Simulation summary

## Al5Ge in Cmmm
DFT-r2SCAN results
superconducting Tc (mu* = 0.10): 5.8 K
superconducting Tc (mu* = 0.16): 2.9 K

## TaRu3 in I4/mmm
DFT-r2SCAN results
superconducting Tc (mu* = 0.10): 7.5 K
superconducting Tc (mu* = 0.16): 4.1 K

## Nb4NiP in P4/mcc
DFT-r2SCAN results
superconducting Tc (mu* = 0.10): 3.2 K
superconducting Tc (mu* = 0.16): 1.1 K

## BaNiGe in Pnma
DFT-r2SCAN results
superconducting Tc (mu* = 0.10): 1.7 K
superconducting Tc (mu* = 0.16): 0.55 K

## Hf2Au in I4/mmm
DFT-r2SCAN results
superconducting Tc (mu* = 0.10): 0.00 K
superconducting Tc (mu* = 0.16): 0.00 K

## Zr8C5N3 in R-3m
DFT-r2SCAN results
superconducting Tc (mu* = 0.10): 2.1 K
superconducting Tc (mu* = 0.16): 0.35 K

## MoPt2-type WPt2
PBEsol + spin-orbit coupling results
superconducting Tc (mu* = 0.10): 1.0 K
superconducting Tc (mu* = 0.16): 0.18 K

## ZrCo2Si2 in I4/mmm
DFT-r2SCAN results
superconducting Tc (mu* = 0.10): 0.00 K
superconducting Tc (mu* = 0.16): 0.00 K

## rock-salt thorium monoarsenide
PBEsol + spin-orbit coupling results
superconducting Tc (mu* = 0.10): 0.00 K
superconducting Tc (mu* = 0.16): 0.00 K

## Sr3Pd4Ge4 in Immm
DFT-r2SCAN results
superconducting Tc (mu* = 0.10): 1.1 K
superconducting Tc (mu* = 0.16): 0.33 K

## Ni2PdSb6 in P-31m
PBEsol + spin-orbit coupling results
superconducting Tc (mu* = 0.10): 0.00 K
superconducting Tc (mu* = 0.16): 0.00 K

## Y2ZrN3 in P-3m1
DFT-r2SCAN results
superconducting Tc (mu* = 0.10): 2.0 K
superconducting Tc (mu* = 0.16): 0.34 K

## Ba2PtIrN2 in Pmmm
DFT-r2SCAN results
superconducting Tc (mu* = 0.10): 0.00 K
superconducting Tc (mu* = 0.16): 0.00 K

## CaLaAgSi3 in Fmmm
DFT-r2SCAN results
superconducting Tc (mu* = 0.10): 2.5 K
superconducting Tc (mu* = 0.16): 0.78 K

## SrPt5 in P6/mmm
PBEsol + spin-orbit coupling results
superconducting Tc (mu* = 0.10): 0.00 K
superconducting Tc (mu* = 0.16): 0.00 K

## Sc2CoAl4Si2 in I4/mmm
DFT-r2SCAN results
superconducting Tc (mu* = 0.10): 0.00 K
superconducting Tc (mu* = 0.16): 0.00 K

## Zr2Pd2CuAgIn2 in P-4m2
DFT-r2SCAN results
superconducting Tc (mu* = 0.10): 0.20 K
superconducting Tc (mu* = 0.16): 0.00 K

## Sc3GeSe2 in Immm
DFT-r2SCAN results
superconducting Tc (mu* = 0.10): 0.00 K
superconducting Tc (mu* = 0.16): 0.00 K

## LaCoSi3 in I4mm
DFT-r2SCAN results
superconducting Tc (mu* = 0.10): 0.98 K
superconducting Tc (mu* = 0.16): 0.12 K

## Ti4N5 in I4/m
DFT-r2SCAN results
superconducting Tc (mu* = 0.10): 16 K
superconducting Tc (mu* = 0.16): 11 K

## Sc3ZnO in Cmcm
DFT-r2SCAN results
superconducting Tc (mu* = 0.10): 0.00 K
superconducting Tc (mu* = 0.16): 0.00 K

## Pd5SnP in P4/mmm
PBEsol + spin-orbit coupling results
superconducting Tc (mu* = 0.10): 0.11 K
superconducting Tc (mu* = 0.16): 0.00 K

## NiIr2 in Immm
PBEsol + spin-orbit coupling results
superconducting Tc (mu* = 0.10): 0.29 K
superconducting Tc (mu* = 0.16): 0.00 K

## Zr2Sb in I4/mmm
PBEsol + spin-orbit coupling results
superconducting Tc (mu* = 0.10): 2.6 K
superconducting Tc (mu* = 0.16): 0.93 K